Simulation summary

Task: estimate the linear response in r2SCAN result for Dy2Al3Si2 (C2/m).
Answer: λ_ep (r2SCAN) 0.28

Q: What does linear response in r2SCAN give for orthorhombic Ti2ZnGa3 (Cmmm)?
A: The λ_ep (r2SCAN) is 0.25.